Simulation summary

PBEsol gives C49 hafnium digermanide (+4.5% [010]/[001] shear strain) a mean NN distance of 2.638 angstrom, a shortest Ge–neighbor distance in the first coordination shell of 2.536 angstrom and a distance from Ge to its farthest first-shell neighbor of 2.906 angstrom.
PET-OMAD-S (machine-learned potential) predicts that In₄Ga₂P₅As (Pm) has a lowest optical phonon frequency at Γ (imaginary shown as negative) of 46.08 cm^-1.